Relaxed structures from a DFT study of the gas-phase protolysis Rh(CH2CHCH2)3 + CH3C(O)OH → Rh(CH2CHCH2)2(CH3C(O)O) + CH3CHCH2

They can include metastable forms and fragments. Learned potentials proposed many of the starting structures.

A free molecule (8 C, 13 H, 2 O and 1 Rh atoms, singlet), relaxed in ωB97X-D3(BJ):
24
pbc="F F F"
Rh 0.358 0.047 0.208
C 1.771 1.566 0.016
H 2.839 1.37 0.157
H 1.511 2.041 -0.937
C 0.977 1.838 1.174
H 1.41 1.697 2.17
C -0.416 1.921 1.028
H -0.853 2.368 0.131
H -1.049 1.893 1.919
C 1.166 -1.822 -0.591
H 1.664 -1.814 -1.565
H 0.294 -2.475 -0.493
C 1.875 -1.406 0.545
H 2.898 -1.033 0.439
C 1.144 -1.126 1.742
H 0.307 -1.775 2.025
H 1.682 -0.676 2.582
C -3.08 -0.457 -1.849
H -2.936 -0.244 -2.917
H -3.812 0.261 -1.446
H -3.48 -1.469 -1.703
C -1.785 -0.29 -1.097
O -0.89 0.5 -1.53
O -1.594 -0.915 -0.008

The reactants' complex (11 C, 19 H, 2 O and 1 Rh atoms, singlet), relaxed in ωB97X-D3(BJ):
33
pbc="F F F"
Rh -0.841 -0.697 -0.32
C -0.766 0.345 1.616
H -0.062 -0.216 2.237
H -0.646 1.432 1.635
C -2.05 -0.195 1.361
H -2.865 0.485 1.089
C -2.205 -1.585 1.136
H -3.178 -1.946 0.791
H -1.63 -2.299 1.731
C -0.748 -2.512 -1.558
H -1.382 -3.223 -1.023
H -0.926 -2.442 -2.636
C 0.536 -2.195 -1.069
H 1.285 -1.791 -1.758
C 0.756 -2.069 0.323
H 1.722 -1.685 0.662
H 0.268 -2.764 1.011
C -2.313 0.166 -1.674
H -3.31 0.395 -1.286
H -2.298 -0.45 -2.576
C -1.26 1.083 -1.437
H -1.415 1.949 -0.786
C 0.063 0.717 -1.773
H 0.231 0.106 -2.666
H 0.87 1.405 -1.512
C 3.535 2.761 1.36
H 4.341 2.447 0.681
H 3.494 3.855 1.418
H 3.756 2.338 2.352
C 2.216 2.225 0.864
O 1.255 2.902 0.577
O 2.225 0.883 0.771
H 1.342 0.578 0.461
